## Ba2PtIrN2 (Pmmm), 193Ir Mössbauer spectrum
r2SCAN results
quadrupole splitting (QS) at the Ir site: -8.53 mm/s
Vzz at the Ir nucleus: -55.3 ×10²¹ V/m²
Ir-site field-gradient asymmetry parameter: 0.08

## Ta2Ni3Ge (P63/mmc)
r²SCAN + spin-orbit coupling results
Ge orbital magnetic moment (spin quantization axis along c): 0.003 Bohr magnetons
Ge orbital moment for magnetization along the a axis: 0.000 Bohr magnetons

## V2Mn2Co2GeSi (P-4m2)
r²SCAN + spin-orbit coupling results
MAE/V: 0.011 MJ/m³
magneto-crystalline anisotropy energy E_MCA: 0.0011 meV per magnetic atom

## MnGa2Se2S2 (P1)
r2SCAN results
one-dimensional rms displacement of Mn atoms at 298 K: 0.115 Å
one-dimensional rms displacement of Ga atoms at 298 K: 0.104 Å
one-dimensional rms displacement of Se atoms at 298 K: 0.105 Å
one-dimensional rms displacement of S atoms at 298 K: 0.107 Å

## Fe3Pd4 (C2/m)
r²SCAN + spin-orbit coupling results
MAE/V: 0.19 MJ/m³
magneto-crystalline anisotropy energy E_MCA: 0.038 meV per magnetic atom
anisotropy field Ba: 0.37 T
magnetic hardness parameter: 0.38
theoretical limit of the magnetic energy product (BH)_max: 265 kJ/m³

## CuNbO3 (C2/m), Mg_Cu, 4i, frac. coords. 0.22 0 0.21, growth conditions minimizing the defect's E_form
r²SCAN with HSE06 band edges results
remark: further charges may be stable
ΔEf(q = +1) with the Fermi energy at the VBM: 0.13 eV

## NaCrVSe4 (Pm)
r²SCAN + spin-orbit coupling results
orbital magnetic moment of chromium with spins along the b axis: 0.003 Bohr magnetons
Cr orbital magnetic moment (spin quantization axis along [1 0 −0.10]): 0.002 Bohr magnetons
V orbital magnetic moment (spin quantization axis along [1 0 −0.10]): -0.013 Bohr magnetons

## CrRh3Ir2 (P21/m)
r²SCAN + spin-orbit coupling results
MAE/V: 2.47 MJ/m³
magneto-crystalline anisotropy energy E_MCA: 1.3 meV per magnetic atom

## carbon nitride imide (C2HN3), 600 K
r2SCAN results
a-axis lattice thermal conductivity of a single 100 nm grain: 28 W/(m K)
κL ∥ b (within one 100 nm grain): 29 W/(m K)
intragranular κ_lat along the c axis (grain size 100 nm): 36 W/(m K)

## Cs3Y2PaSe6 (C2/m)
r²SCAN+rVV10 results
average Bader volume per Cs atom: 36.9 Å3
average Bader volume per Y atom: 15.8 Å3
average Bader volume per Pa atom: 22.4 Å3
average Bader volume per Se atom: 36.9 Å3

## Ga4Sb3As (P-43m), Mn_Ga, growth conditions giving the lowest defect formation energy
r²SCAN+rVV10 with HSE06 band edges results
remark: further charges may be stable
defect formation energy with EF halfway between the VBM and CBM: 0.83 eV

## CrRh5Pt2 (I4/mmm)
r2SCAN results
mean spins by Hirshfeld partitioning (Cr): 2.49 μB